Calculated properties

compound	case	functional	remark	result
tetragonal (P42/nmc) HfO2 with Y on 6.25% of the cation sites and V on 6.25% of the cation sites	stress-free, one quasi-random Hf28Y2V2O64 cell	r²SCAN+rVV10	the tetragonal cell is distorted, and is tetragonal only on average	CN_eff(Y) 7.5; mean bond length at Y sites 2.304 angstrom; CN_eff(Hf) 6.5; mean bond length at Hf sites 2.127 angstrom; CN_eff(V) 4.0; mean bond length at V sites 1.743 angstrom
orthorhombic antipolar HfO₂ (space group No. 61, Pbca) containing yttrium on 6.25% of its cation sites and charge-balancing oxygen vacancies on 1.56% of its O sites	epitaxial constraint: polar phase (111), biaxial strain +2%, orientation of lowest energy for this phase, 1 SQS, Hf₃₀Y₂O₆₃	r²SCAN+rVV10	-	CN_eff(Y) 6.9; mean bond length at Y sites 2.304 angstrom; CN_eff(Hf) 6.6; mean bond length at Hf sites 2.140 angstrom; CN_eff(O) 3.4; mean bond length at O sites 2.145 angstrom
tetragonal (P42/nmc) HfO₂ co-doped with 6.25 at.% Y and 6.25 at.% P (cation basis)	fully relaxed Hf₂₈Y₂P₂O₆₄ supercell, one special quasi-random structure	r²SCAN+rVV10	the tetragonal cell is distorted, and is tetragonal only on average	CN_eff(Y) 7.3; mean bond length at Y sites 2.301 angstrom; CN_eff(Hf) 6.4; mean bond length at Hf sites 2.122 angstrom; CN_eff(P) 4.0; mean bond length at P sites 1.560 angstrom